cubic Laves phase TiCo$_{2}$, Ce$_{\mathrm{Ti}}$ defect, 1 out of 8
functional: rSCAN
density of states within about 0.4 eV of the Fermi level: 1.339 states/eV per atom